DFT results

| compound | symmetry | functional | result |
|---|---|---|---|
| CaAgAu | C2/m | DFT (r2SCAN) | density of states at the Fermi energy 0.32 per eV per atom |
| Zr4CoN2 | Cmcm | DFT (r2SCAN) | single-crystal elastic constant C44 98.4 GPa; single-crystal elastic constant C55 118 GPa; single-crystal elastic constant C66 125 GPa |
| WZn2AgO6 | P21/c, monoclinic | DFT (r2SCAN) | antiferromagnetic ordering temperature 51 K; mean-field ordering temperature 89 K; Curie–Weiss temperature -104 K; width of the magnon spectrum 59 meV; maximum spin-wave velocity 43 km s⁻¹; minimum spin-wave velocity 7.7 km s⁻¹ |
| PuRb3Br7 | Cm, monoclinic | r2SCAN+U | absolute local spin moment on Pu including SOC 3.84 μB |
| Ga4Zn3AuBa2 | P-4m2, tetragonal | DFT (r2SCAN) | barium 5d density of states at the Fermi energy per eV per barium atom 0.67; gold 5d density of states at the Fermi energy per eV per gold atom 0.13; zinc 3d density of states at the Fermi energy per eV per zinc atom 0.014; gallium 4s density of states at the Fermi energy per eV per gallium atom 0.052; gallium 4p density of states at the Fermi energy per eV per gallium atom 0.61 |
| RaP3 | P21/c | r2SCAN+rVV10 | computed direct gap E_g,dir with spin-orbit coupling included 1.80 eV |
| Sc2ZrCo2 | C2/c | DFT (r2SCAN) | maximum spin moment within an atomic sphere 0.56 μB; average spin splitting in the highest 1 eV of occupied states 0.066 eV; mean spin splitting ⟨ΔE_s⟩ of the empty bands (lowest 1 eV) 0.054 eV; maximum current spin polarization 11 %; energy by which the best altermagnetic configuration is favored over the best non-altermagnetic one 0.7 meV per magnetic atom |
| Cu2TcBr6 | R-3 | hybrid DFT (HSE06) | computed smallest direct gap 1.70 eV |
| C4H4N4Cl2 | P21/c, monoclinic | r2SCAN+rVV10 | per-atom electron population of the occupied C(2p) states 2.0; DOS-weighted average of E − E_VBM over occupied C 2p states -6.41 eV; per-atom electron population of the occupied H(1s) states 0.4; DOS-weighted average of E − E_VBM over occupied H 1s states -7.96 eV; per-atom electron population of the occupied N(2p) states 3.6; DOS-weighted average of E − E_VBM over occupied N 2p states -5.29 eV |
| ordered Cd0.125Zn0.875Se | F-43m, cubic | DFT (r2SCAN) | mean net atomic charge of Cd from Bader analysis 0.79 e; mean net atomic charge of Zn from Bader analysis 0.84 e; mean net atomic charge of Se from Bader analysis -0.83 e |
| AuPt4Se8 | F-43m, cubic | DFT (r2SCAN) | density of states at the Fermi energy 0.41 per eV per atom |
| C17H10BrNO4 | P21 | r2SCAN+rVV10 shifted to the HSE06 gap | n(0) 1.83; ε_∞ 3.35; refractive index at a wavelength of 589 nm 1.89; birefringence in the long-wavelength limit 0.127; birefringence at 589 nm 0.155; V_d 17 |
| SrMoO6Se | P-1, triclinic | DFT (r2SCAN) | single-crystal elastic constant C24 -1.0 GPa; single-crystal elastic constant C25 -3.8 GPa; single-crystal elastic constant C26 2.9 GPa; single-crystal elastic constant C34 3.5 GPa; single-crystal elastic constant C35 -12.1 GPa; single-crystal elastic constant C36 0.4 GPa |
| HgZnS2 | Pna21 | hybrid DFT (HSE06) | computed smallest direct gap 1.72 eV; computed SOC-corrected band gap 1.71 eV; computed direct gap E_g,dir with spin-orbit coupling included 1.71 eV |
| BiCa2At | R-3m, rhombohedral | r2SCAN with spin–orbit coupling | spin splitting of the valence band 0.00 meV; coefficient α of the SOC-induced valence-band spin splitting 0.00 eV Å; conduction band spin-splitting energy 0.00 meV; conduction band spin splitting parameter α_c 0.00 eV Å |
| Ti3CrLa3O12 | P1, triclinic | r2SCAN+U | antiferromagnetic ordering temperature 21 K; mean-field ordering temperature 34 K; Curie–Weiss temperature -36 K; width of the magnon spectrum 6.0 meV; maximum spin-wave velocity 3.8 km s⁻¹; minimum spin-wave velocity 1.9 km s⁻¹ |